O vacancy near the monoclinic-HfO2(001)/amorphous-SiO2 interface, 1.9 Å into the amorphous SiO2 from interface 2, at a site bonded to 2 Si by TASK (remark: one site in one model; a metastable level in HSE06; the same calculation in HSE06 missed its lab check) => CTL (+1/0) relative to the m-HfO2 VBM 0.60 eV